crystal; symmetry; case; functional; result
La₃Cu₂Au₄; C2/m; -; r2SCAN; "volume-specific absorption cross-section σ_abs/V of a small sphere in H₂O (400–700 nm) 30 μm²/μm³; volume-specific absorption cross-section σ_abs/V of a small sphere in H₂O (700–1350 nm) 3.8 μm²/μm³"
Ni₂CoSb; P4/mmm; 121Sb Mössbauer spectrum; r2SCAN; "Sb Mössbauer shift δ (w.r.t. InSb) 3.12 mm/s; quadrupole coupling eQV_zz at the Sb site -0.75 mm/s; Vzz(Sb) 1.72 ×10²¹ V/m²; EFG asymmetry parameter η at the Sb site 0.00"
C₉H₁₁NO₆S; P1̄; -; r²SCAN+rVV10; effective mass of holes in the a direction 5.3 m₀
NbNiZn; P6₃/mmc; -; r2SCAN; "shear elastic modulus 82.9 GPa; Young's modulus of elasticity 216 GPa; Poisson's ratio 0.30; mass per unit volume 8.77 g/cc; bulk modulus 180 GPa; AU 0.37"